[r2SCAN] As4P2Pt4Tl (space group Cc): heat of formation = -0.54 eV atom⁻¹